formula; symmetry; system; method; remark; result
MoReS₂Te₂; Imm2; substitutional W on the Mo site, 1 in 4; DFT (r2SCAN); -; "lattice parameter along the a axis 7.043 Å; length of lattice vector b 7.348 Å; unit cell dimension c 10.28 Å; average of the 3 shortest interatomic distances from the doping site 2.341 Å; atomic volume change ΔΩ/Ω0 -0.042 %"
Fe3N; P6322; neutral O interstitial, 24-atom cell, Fe-rich; DFT-PBE; doubtful: the cell's symmetry or starting geometry may have kept it from a lower structure; formation enthalpy 0.50 eV